Q: What does r2SCAN give for La5Sc2Mg in I4mm?
A: The reflectance (450 nm) is 69 %, the reflectance (550 nm) is 69 %, the reflectance (633 nm) is 71 % and the reflectance (650 nm) is 71 %.

Q: What does r2SCAN give for NbNiRh in Amm2?
A: The reflectance (450 nm) is 58 %, the reflectance (550 nm) is 56 %, the reflectance (633 nm) is 58 % and the reflectance (650 nm) is 57 %.

Task: estimate the r2SCAN result for TiTaAl in Pnma.
Answer: reflectance (450 nm) 52 %, reflectance (550 nm) 56 %, reflectance (633 nm) 55 % and reflectance (650 nm) 55 %

Q: What does r2SCAN give for Cu2AuAsS4 in I-42m?
A: The reflectance (450 nm) is 37 %, the reflectance (550 nm) is 31 %, the reflectance (633 nm) is 27 % and the reflectance (650 nm) is 27 %.

Task: estimate the r2SCAN result for PtTi3Se6 in R-3.
Answer: reflectance (450 nm) 39 %, reflectance (550 nm) 36 %, reflectance (633 nm) 44 % and reflectance (650 nm) 45 %

Task: estimate the r2SCAN result for Ca2Pd4GeSi3 in P-4m2.
Answer: reflectance (450 nm) 54 %, reflectance (550 nm) 69 %, reflectance (633 nm) 73 % and reflectance (650 nm) 75 %

Q: What does r2SCAN give for YIrGa2 in Cmcm?
A: The reflectance (450 nm) is 44 %, the reflectance (550 nm) is 53 %, the reflectance (633 nm) is 54 % and the reflectance (650 nm) is 52 %.

Q: What does r2SCAN give for Ta5Ga2Ge in I4/mcm?
A: The reflectance (450 nm) is 50 %, the reflectance (550 nm) is 51 %, the reflectance (633 nm) is 52 % and the reflectance (650 nm) is 52 %.